formula	case	functional	remark	result
amorphous mixed oxide of indium, gallium and zinc in the atomic proportions 1:3:6	Zn atom (bonded to 4 O; 3.72 Å from the defect) at interstitial H (charge -1; as H on metal; nearest metals Ga at 1.6 Å, Ga at 2.0 Å, Ga at 2.9 Å, In at 3.0 Å and Zn at 3.3 Å)	DFT (r2SCAN)	not checked against measurements; a learned potential made the glass; usually not the lowest form at this charge; without the cell's charged background, about 0.2 eV higher per unit of positive charge; with the core hole its sign may differ	initial-state Zn 1s binding-energy shift (relative to its element's mean in the defect-free film) -0.04 eV; initial-state Zn 1s binding-energy shift (relative to the same atom without the defect) -0.27 eV
Σ7 (321) symmetric tilt boundary about [-111] in CsCl-type RuAl with tungsten in place of aluminum	GB solute coverage = 1.0 atoms nm⁻²	DFT (r2SCAN)	not checked against measurements; the solute's site lies off the boundary plane	segregation energy from the same sort of site in bulk RuAl (negative if bound) (most stable site) 0.19 eV